First-principles data

| compound | space group | case | theory | result |
|---|---|---|---|---|
| WAlO4 | #65 | Na-on-W substitution, 1 in 4 | DFT-r2SCAN | mean density of states in a window of roughly ±0.4 eV centred on EF 0.125 states/eV per atom |
| Nb6O | #12 | N-on-O substitution, 1 in 4 | DFT-r2SCAN | substitutional energy 1.44 eV |
| CuAu-type NiPt | - | W-on-Pt substitution, 1 in 16 | DFT-r2SCAN | length of lattice vector a 2.703 Å; cell parameter along the c axis 3.577 Å; average distance from the dopant site to its 12 nearest neighbors 2.608 Å; per-atom volume change ΔV/V0 -0.403 % |
| CsAuF6 | #148 | (11-20) facet, 4.0 Å film | HISS | conduction band minimum below the vacuum level 5.77 eV |